| crystal | symmetry | method | result |
|---|---|---|---|
| Y₂SbS | R3̄m | r2SCAN+rVV10 | mean net atomic charge of Y from Bader analysis 1.73 e; mean net atomic charge of Sb from Bader analysis -1.78 e; mean net atomic charge of S from Bader analysis -1.67 e |
| Sr6Ag3Zn | P21/m | DFT-r2SCAN | mean net atomic charge of Sr from Bader analysis 1.14 e; mean net atomic charge of Ag from Bader analysis -1.74 e; mean net atomic charge of Zn from Bader analysis -1.60 e |